Within RPBE//rev-vdW-DF2, the reaction BHOC(CF3)(CHC(CF3)(O))* → hfac* + BH* on Rh(100) (hfac: hexafluoroacetylacetonate) (remark: not checked against measurements) is found to have a reaction energy with each species adsorbed separately of -0.40 eV.